disordered fcc Ir0.5Pt0.5 alloy by DFT (r2SCAN) => mean Bader charge of Pt -0.09 e, mean Bader charge of Ir 0.09 e